DFT results

SrRh6B4 (P6/mmm), (10-10) surface by RPBE => adsorption energy of C by RPBE 1.92 eV
Ni4Zn3Mg24CaO32 (#139) by r2SCAN+U => net magnetic moment 0.00 μB per atom
zircon-type HfSiO4 by r2SCAN+rVV10 => bulk modulus 243 GPa
MgAg2SiS4 (#7) by HSE => calculated least direct gap 3.30 eV